* diamond-cubic Ge (Fd-3m, no. 227), Bi–vacancy pair (V<sub>Ge</sub>–Bi<sub>Ge</sub>), at the measured lattice, charge -2, spin 1/2, about Cs symmetry, nucleus: Ge with 4 Ge at 2.46 to 2.52 Å, 2.52 Å from the atom with the most spin, mean of 2 alike: HSE06 (remark: probably depends on the cell's size; sensitive to the k-mesh; the isotropic part lacks core polarization) smallest-magnitude principal value of the ⁷³Ge hyperfine tensor -13.7 MHz, intermediate-magnitude principal value of the ⁷³Ge hyperfine tensor -14.3 MHz, largest-magnitude principal value of the ⁷³Ge hyperfine tensor -23.2 MHz
* H-covered Si(001)-2×1, band of the bend of SiH bonded to three Si (the higher in wavenumber of 2 such; one mode per cell) at the reacting site after the step BH3(g) + H* → BH2* + H2(g) (at a surface Ge atom next to Si), 2.4 nm² cell: PBEsol (remark: not checked against measurements; the product may have lower forms) IR intensity per cell from the dynamic dipole normal to the surface 0.4 km/mol